[WC] hcp magnesium, -1.2% uniaxial strain parallel to [11-20]: electronic DOS in a window of about ±0.2 eV centered on the Fermi energy = 0.406 states/eV per atom, average vF = 9.229 10⁵ m/s, Drude ħω_p (rms average over x, y and z) = 7.776 eV, product of resistivity and electron mean free path, averaged over directions = 9.573 10⁻¹⁶ Ω m², E(ε) − E(0) = 0.576 meV atom⁻¹, uniaxial stress σ (positive in tension) = -0.683 GPa
[revTPSS] orthorhombic V3Ge2Sn (space group Imm2) (remark: doubtful): electronic DOS in a window of about ±0.2 eV centered on the Fermi energy = 0.956 states/eV per atom, near-EF spin polarization = 3.05 %, largest atomic spin magnetic moment = 1.897 μ_B
[DFT (PBEsol)] monoclinic Sn2PbZnTe4 (space group P2/m): electronic DOS in a window of about ±0.2 eV centered on the Fermi energy = 0.198 states/eV per atom, Voigt–Reuss–Hill shear modulus = 21.10 GPa, Hill-averaged Young's modulus = 55.28 GPa, Voigt-Reuss-Hill Poisson ratio ν_VRH = 0.310, isotropic aggregate VP = 3.269 km s⁻¹, polycrystalline transverse sound velocity = 1.714 km s⁻¹
[mBEEF] cubic IrTiTa2 (space group Fm-3m): electronic DOS in a window of about ±0.2 eV centered on the Fermi energy = 0.640 states/eV per atom, average vF = 4.211 10⁵ m/s
[r2SCAN-L] TiCu4Al3 (space group I4/mmm): electronic DOS in a window of about ±0.2 eV centered on the Fermi energy = 0.547 states/eV per atom
[DFT (LDA)] monoclinic MoSSe (space group P21/m), lattice parameters set to ZrSSe values: electronic DOS in a window of about ±0.2 eV centered on the Fermi energy = 0.935 states/eV per atom
[HSE12s] trigonal FeNb2 (space group P-3m1) (remark: doubtful: a missing or small moment may come from starting with too little spin, or none): electronic DOS in a window of about ±0.2 eV centered on the Fermi energy = 0.391 states/eV per atom
[r2SCAN+D3(BJ)+SOC] orthorhombic AgW5 (space group Cmmm): electronic DOS in a window of about ±0.2 eV centered on the Fermi energy = 0.690 states/eV per atom